Calculated properties

compound  system  functional  remark  result
the gas-phase dissociative ionization e⁻ + MnOBr → MnO + Br⁺ + 2 e⁻  -  B2GP-PLYP-D3(BJ)//ωB97X-D3(BJ)  not checked against measurements  thermodynamic energy threshold E_thr at 0 K 15.06 eV
isolated neutral Ne–Pd diatomic system  lowest-energy electronic solution found, vs. two non-interacting atoms  scalar-relativistic LDA  not checked against measurements  potential energy of interaction with the atoms 0.2 Å apart 8564.0 eV; potential energy of interaction with the atoms 0.25 Å apart 5270.3 eV; potential energy of interaction with the atoms 0.3 Å apart 3434.4 eV; potential energy of interaction with the atoms 0.35 Å apart 2361.3 eV; potential energy of interaction with the atoms 0.4 Å apart 1693.6 eV; potential energy of interaction with the atoms 0.45 Å apart 1236.5 eV